Simulation summary

Q: What does DFT-r2SCAN give for orthorhombic Y$_{7}$AuS$_{5}$ in Cmcm?
A: The worst-axis resistivity scaling figure of merit ρ$_{0}$ × λ is 34.7 ×10⁻¹⁶ Ω m².

Q: What does DFT-r2SCAN give for hexagonal YCuGe in P6$_{3}$/mmc?
A: The worst-axis resistivity scaling figure of merit ρ$_{0}$ × λ is 63.8 ×10⁻¹⁶ Ω m².

Task: estimate the r²SCAN+rVV10 result for trigonal BaAg$_{3}$Sb$_{2}$ in P-3m1.
Answer: worst-axis resistivity scaling figure of merit ρ$_{0}$ × λ 26.7 ×10⁻¹⁶ Ω m²

Task: estimate the DFT-r2SCAN result for La2Ni3AlGe4 in P-4m2.
Answer: worst-axis resistivity scaling figure of merit ρ$_{0}$ × λ 40.2 ×10⁻¹⁶ Ω m²